Computed values

* gaseous W(O)H, name: hydridooxotungsten: ωB97M-V without VV10//ωB97X-D3(BJ) (remark: not checked against measurements) mean static electronic polarizability 7.73 Å³
* HCl adsorbate on the clean (100) surface of nickel, coverage 1.04 per nm², reacted: split into Cl (on Ni) and H (on Ni), 1 Cl-H bond opened: rev-vdW-DF2 (remark: the same calculation in r2SCAN+rVV10 missed its lab check; other products may be lower) reactive adsorption energy from the gas (negative if exothermic) -2.16 eV
* diamond-cubic Ge in Fd-3m, interstitial Ge, at the measured lattice, charge +1, spin 1/2, about Cs symmetry, nucleus: Ge with 4 Ge at 2.44 to 2.45 Å, 5.68 Å from the atom with the most spin, mean of 2 alike: HSE06 (remark: this charge is never the stable one) net spin on the atom (in its Voronoi cell) 0.023 electrons, net s spin on the atom (in its PAW sphere) 0.004 electrons, net p spin on the atom (in its PAW sphere) 0.013 electrons
* gaseous GeH2(SiH3), name: dihydrido(silyl)germanium: binary-encounter-Bethe (BEB) theory on Hartree-Fock orbitals with an ωB97M-V threshold (remark: not checked against measurements) electron-impact ionization rate coefficient (Maxwellian electrons, kT = 2 eV) 4.8e-16 m³/s, electron-impact ionization rate coefficient (Maxwellian electrons, kT = 3 eV) 3.1e-15 m³/s, electron-impact ionization rate coefficient (Maxwellian electrons, kT = 5 eV) 1.7e-14 m³/s, electron-impact ionization rate coefficient (Maxwellian electrons, kT = 10 eV) 7.7e-14 m³/s
* gas-phase reaction CoHI → Co + HI: r²SCAN-D4//ωB97M-V (remark: not checked against measurements; the saddle lies below the separated products; spin-orbit coupling is treated only roughly) activation enthalpy at 298 K (one step) 188.1 kJ/mol
* O3 on GaN(0001) with 75% of top Ga sites capped by NH2 and 25% by NH3, molecular adsorbate, areal density 0.95 nm⁻²: rev-vdW-DF2//r²SCAN+rVV10 (remark: not checked against measurements; the slab has an unscreened polarization field; at best metastable, as a reacted form is lower in r2SCAN+rVV10) adsorption energy (negative if bound) -0.45 eV
* a-HfO2 slab with 6.7 surface OH per nm², reaction O-H* + SiMe3(OMe) → O-SiMe3* + MeOH (SiMe3(OMe) = methoxytrimethylsilane), A = 1.19 nm² per cell: optB88-vdW//r²SCAN+rVV10 (remark: r2SCAN+rVV10 missed its lab check on barriers; one patch of a glass that a learned potential made) activation barrier (from the adsorbed state) 1.12 eV, transition-state energy (relative to the separated reactants) -0.20 eV
* vacancy-compensated Li-doped wurtzite Zn0.67Mg0.33O (Li on 8.33% of cation sites, vacancies on 4.17% of O sites), fully relaxed, single Zn28Mg16Li4O46 SQS, single domain: r2SCAN (remark: not checked against measurements) piezoelectric constant e33 1.39 C/m², piezoelectric constant e31 -0.54 C/m², piezoelectric constant e15 -0.42 C/m², piezoelectric constant e31,f of a clamped film -1.29 C/m²